Calculated properties

Compound, Space group, Theory, Theoretical band gap [eV]
YbSn, "P4/mmm, #123", r2SCAN meta-GGA, 0.00
RbAgHgTe2, "P3m1, #156", HSEsol, 0.00